Within rev-vdW-DF2 on r2SCAN+rVV10 geometries, the reaction Si-O + HCl → Si-Cl + H-O of one molecule with one Si-O bond in SiO$_{2}$ in the amorphous state (single typical site: bond length 1.61 Å, Si under attack with 4 O neighbors, departing O with 2 Si neighbors and a bond angle of 158°) (remark: not checked against measurements; a learned potential made the glass) is found to have an insertion energy of the intact molecule from the gas phase to a site beside the bond in the empty glass of 0.16 eV.